| Formula | Symmetry | System | Theory | Remark | E_vac − EF [eV] |
|---|---|---|---|---|---|
| Ag4SiSe4 | Cm, monoclinic | (010)-oriented surface, 4.4 Å thick | r²SCAN+D3(BJ) | - | 5.44 |
| Al4Cr | - | (101)-oriented film, ~12 Å thick ({215} of the parent tetragonal lattice), outermost Al replaced by Ga | HSEsol | doubtful | 4.32 |
| AgMgBa | Pnma, orthorhombic | (001)-oriented surface, 17.9 Å thick | rev-vdW-DF2 | - | 2.42 |
| HfPdIn | P-62m | (10-10) surface, 13.1 Å film | HSE06 | - | 4.23 |
| ScYGe2 | Pmc21, orthorhombic | (010)-oriented surface, 16.7 Å thick | BLYP | - | 3.18 |
| AlPt8 | I4/mmm, tetragonal | (100)-oriented surface, 16.5 Å thick | r²SCAN | - | 5.15 |
| Sc3Ta2NbC6 | - | (010) film, about 14 Å thick ({11-20} on the underlying hexagonal axes), with Zr for the outermost Sc | LDA | - | 3.82 |
| VNbSi | Pnma, orthorhombic | (001)-oriented surface, 7.9 Å thick | HSEsol | - | 4.24 |
| ZnAg2La | R-3m, rhombohedral | (11-20)-oriented surface, 11.4 Å thick | HSE06 | - | 3.53 |
| Ir2TiCaGe | I-4m2, tetragonal | (100)-oriented surface, 6.0 Å thick | r²SCAN+D3(BJ)+SOC | - | 3.75 |
| W2RuNi2Si4 | P3m1 | (11-20) surface, 5.9 Å film | PBEsol | - | 4.71 |
| Zr8N3O2 | C2/m, monoclinic | (110)-oriented surface, 11.0 Å thick | HISS | - | 3.01 |